With r2SCAN meta-GGA, we obtain for ordered BeSe<sub>0.25</sub>S<sub>0.75</sub> (space group Pmn2<sub>1</sub>) an atomic volume of 15 Å³/atom.
With r2SCAN meta-GGA, we obtain for Al<sub>2</sub>CuN<sub>4</sub>P (space group I-4) an atomic volume of 10 Å³/atom.
Calculations on CuPS (space group Pnma) with r2SCAN meta-GGA yield an atomic volume of 17 Å³/atom.
With r2SCAN meta-GGA, we obtain for H3P7O9 (space group P1) an atomic volume of 20 Å³/atom.
Calculations on Ba<sub>2</sub>NiO<sub>6</sub>Pt (space group P2<sub>1</sub>/m) (spin-restricted) with r2SCAN+U yield an atomic volume of 14 Å³/atom.
Calculations on CaCu<sub>31</sub> (space group Pm-3m) (spin-restricted) with r2SCAN meta-GGA yield an atomic volume of 12 Å³/atom.
Calculations on Au<sub>4</sub>Ba<sub>6</sub>Ca<sub>5</sub>Si<sub>2</sub> (space group Amm2) (spin-restricted) with r2SCAN meta-GGA yield an atomic volume of 35 Å³/atom.
With r2SCAN meta-GGA, we obtain for Be<sub>8</sub>Hg<sub>2</sub>Po<sub>7</sub>Te<sub>3</sub> (space group P1) an atomic volume of 27 Å³/atom.